SiO2/Si(110) interface, Si dangling bond (backed by three Si, a centre of the Pb family) near the interface, at a depth of 1.0 Å in the Si from interface 1 | TASK (remark: one site in one model; the same calculation in HSE06 failed its lab check) | effective U for charge state 0 0.89 eV
an O vacancy near the interface of amorphous SiO2 on amorphous InGaZnO4 (model 2), 5.7 Å into the amorphous SiO2 from interface 2, at a site bonded to 2 Si | TASK (remark: one site in one model; not converged with the cell's size; the same calculation in HSE06 missed its lab check) | effective U for charge state +1 0.55 eV
near-interface oxygen vacancy in a-HfO2/a-InGaZnO4, interface 1, depth 2.4 Å into a-InGaZnO4, CN(Ga) = 1, CN(In) = 2, CN(Zn) = 1 | HSE06 (remark: one site in one model; includes a wider rearrangement of the stack; not converged with the cell's size; a lower structure may be missing; this method missed its lab check) | effective U for charge state +1 -1.20 eV
interstitial molecular O2 in amorphous indium zinc oxide (In:Zn = 1:1), averaged over sites bordering voids | HSE06 (remark: a learned potential made the glass; not checked against measurements, and a related check on crystals missed; the sites that gave a value needn't be typical) | effective correlation energy U_eff 0.34 eV